[GGA-PBE] ordered In₀.₅GaAl₀.₅O₃ in Cm, under biaxial strain of +0.8% in the (001) plane: strain energy = 0.896 meV atom⁻¹, average of the two in-plane principal stresses (tension taken as positive) = 1.817 GPa
[CHGNet 0.3.0 (machine-learned potential)] ReMoS₄, 2D sheet, isotropic in-plane strain of -1.6%: strain energy = 5.800 meV atom⁻¹, average in-plane stress (tensile positive) = -2.152 N/m
[PET-OMat-S (machine-learned potential)] Sn₂GeTe₃ in P-3m1, [1-100], [0001] shear strain component = +3.6%: strain energy = 5.224 meV atom⁻¹, shearing stress = 1.523 GPa
[GGA-PBEsol] ordered Hf₀.₂₅Ti₀.₇₅O₂ in P-4m2, +1% biaxial strain in (100), no Poisson relaxation: strain energy = 2.726 meV atom⁻¹, average of the two in-plane principal stresses (tension taken as positive) = 4.019 GPa
[CHGNet 0.3.0 (machine-learned potential)] ordered In₀.₅Ga₀.₂₅Al₀.₂₅As in Pmm2, [100], [001] shear strain component = +2.4%: strain energy = 0.315 meV atom⁻¹, shearing stress = 0.162 GPa
[SevenNet-l3i5 (machine-learned potential)] VWNb₂O₈ in Cmm2, -4.5% biaxial strain in (001), no Poisson relaxation: strain energy = 61.40 meV atom⁻¹, average of the two in-plane principal stresses (tension taken as positive) = -19.77 GPa
[r²SCAN] Ni₂PdCoSi₈ in Cm, under biaxial strain of +1.6% in the (010) plane (remark: doubtful): strain energy = 5.874 meV atom⁻¹
[Stillinger-Weber (force field)] R8 elemental silicon, uniaxially strained by +1% along [0001]: strain energy = 0.310 meV atom⁻¹, uniaxial tensile stress (negative in compression) = 0.442 GPa
[GGA-PBE] zinc-blende GaAs in F-43m, -4.5% uniaxial strain along [111], other dimensions held: strain energy = 21.18 meV atom⁻¹, uniaxial tensile stress (negative in compression) = -6.384 GPa
[GFN1-xTB (tight binding)] ordered Ga₀.₇₅Al₀.₂₅As in P3m1, under biaxial strain of +0.5% in the (0001) plane: strain energy = 0.463 meV atom⁻¹, average of the two in-plane principal stresses (tension taken as positive) = 0.614 GPa
[PET-OMAD-S+D3(BJ) (machine-learned potential)] Al₂Sc₅N₇ in R-3m, uniaxial [11-20] strain of +4.5%, laterally clamped: strain energy = 26.48 meV atom⁻¹, uniaxial tensile stress (negative in compression) = 17.68 GPa
[GGA-PBE] B3 aluminum monophosphide, under biaxial strain of -1% in the (110) plane: strain energy = 2.323 meV atom⁻¹, average of the two in-plane principal stresses (tension taken as positive) = -1.749 GPa
[MACE-MPA-0 (machine-learned potential)] NaLiTa2O6 in R3, +1.5% uniaxial strain along [0001]: strain energy = 1.431 meV atom⁻¹, uniaxial tensile stress (negative in compression) = 2.628 GPa
[PET-OMat-S (machine-learned potential)] CoTiSi in P-62m, uniaxial [1-100] strain of +2%, laterally clamped: strain energy = 4.423 meV atom⁻¹, uniaxial tensile stress (negative in compression) = 5.377 GPa
[GGA-PBE] ordered Ba₂Mg₀.₅Zn₀.₅As₂ in I222, under biaxial strain of -0.75% in the (001) plane: strain energy = 0.887 meV atom⁻¹, average of the two in-plane principal stresses (tension taken as positive) = -0.571 GPa
[PET-OMat-S+D3(BJ) (machine-learned potential)] Ga8Se7S in Cm, +0.75% shear strain between [100] and [010]: strain energy = 0.130 meV atom⁻¹, shearing stress = 0.241 GPa
[MACE-MPA-0 (machine-learned potential)] Ge₃C in P-4m2, under biaxial strain of -1.2% in the (110) plane: strain energy = 2.141 meV atom⁻¹, average of the two in-plane principal stresses (tension taken as positive) = -1.722 GPa
[PET-OMat-S (machine-learned potential)] Al3B5N8 in Cm, +2% uniaxial strain along [100], other dimensions held: strain energy = 4.907 meV atom⁻¹, uniaxial tensile stress (negative in compression) = 10.16 GPa
[bond-order (force field)] CdZn4Te5 in I-4m2, +1% uniaxial strain along [001]: strain energy = 0.328 meV atom⁻¹, uniaxial tensile stress (negative in compression) = 0.372 GPa
[SevenNet-l3i5 (machine-learned potential)] Ba2ZrTiO6 in P4/mmm, +1.6% uniaxial strain along [110]: strain energy = 2.592 meV atom⁻¹, uniaxial tensile stress (negative in compression) = 3.616 GPa
[CHGNet 0.3.0 (machine-learned potential)] Ge2SSe, sheet, +2% uniaxial strain in its plane, at right angles to a shortest lattice vector (remark: doubtful: it relaxed to a cell whose proportions differ from the given one's by over 8%): strain energy = 0.388 meV atom⁻¹, uniaxial stress (tension positive) = 0.119 N/m
[GGA-PBE] lanthanum yttriate (LaYO₃) in P3m1, uniaxially strained by +2.4% along [1-100]: strain energy = 0.717 meV atom⁻¹, uniaxial tensile stress (negative in compression) = 0.705 GPa
[PET-MAD-S 1.6+D3(BJ) (machine-learned potential)] tungsten triselenide (WSe₃) in P4/ncc, under biaxial strain of -1% in the (001) plane (remark: doubtful: it relaxed to a cell whose proportions differ from the given one's by over 8%): strain energy = 2.492 meV atom⁻¹, average of the two in-plane principal stresses (tension taken as positive) = -1.460 GPa
[PET-OMAD-S (machine-learned potential)] Ti₂NF₂Cl in Pmmm, uniaxially strained by -3% along [010]: strain energy = 12.74 meV atom⁻¹, uniaxial tensile stress (negative in compression) = -10.30 GPa